{"compound": "Tl13Na3K8(0001)", "space_group": "R-3m", "system": "top layer half a plane of Na, then 3 Tl", "method": "r²SCAN", "surface formation energy [J/m²]": 0.33}
{"compound": "TaAgK2S4(011)", "space_group": "Fddd", "system": "top layer K, then S", "method": "r2SCAN+rVV10", "surface formation energy [J/m²]": 0.22}
{"compound": "Al2Pt5Y(103)", "space_group": "I4/mmm", "system": "top layer half a plane of Y, then Pt", "method": "r²SCAN", "surface formation energy [J/m²]": 1.97}
{"compound": "HfCrCuS4(110)", "space_group": "Imma", "system": "top layer half a plane of Cu, then S", "method": "r²SCAN", "surface formation energy [J/m²]": 0.69}
{"compound": "Ga4Ti2Ho(101)", "space_group": "I4/mmm", "system": "top layer 2 Ga, then Ti", "method": "r²SCAN", "surface formation energy [J/m²]": 1.40}
{"compound": "Ca2SeS(10-17)", "space_group": "R-3m", "system": "top layer half a plane of Se, then Ca", "method": "r²SCAN", "surface formation energy [J/m²]": 0.76}
{"compound": "Sn2GeF8(100)", "space_group": "C2/m", "system": "top layer Sn, then 3 F", "method": "r2SCAN+rVV10", "surface formation energy [J/m²]": 0.24}
{"compound": "NbMg2LaN4(230)", "space_group": "Pmn2_1", "system": "top layer half a plane of La2Mg4Nb2N6, then N", "method": "r²SCAN", "surface formation energy [J/m²]": 1.35}
{"compound": "Bi6GeSe10(0001)", "space_group": "R-3m", "system": "top layer Se, then Bi, Se, Bi, Se, Se, Bi, Se and Ge", "method": "r2SCAN+rVV10", "surface formation energy [J/m²]": 0.15}
{"compound": "ErAsTe(102)", "space_group": "Pnma", "system": "top layer As, then Te, Te, As and Er", "method": "r²SCAN", "surface formation energy [J/m²]": 0.85}
{"compound": "MgCa4Se5(10-14)", "space_group": "R-3m", "system": "top layer Se (out of CaSe), then Ca (out of CaSe), Se (out of CaSe), Ca (out of CaSe) and MgSe", "method": "r2SCAN+rVV10", "surface formation energy [J/m²]": 0.81}
{"compound": "NbBa2Li3N4(10-1)", "space_group": "C2/c", "system": "top layer Ba, then N", "method": "r²SCAN", "surface formation energy [J/m²]": 0.62}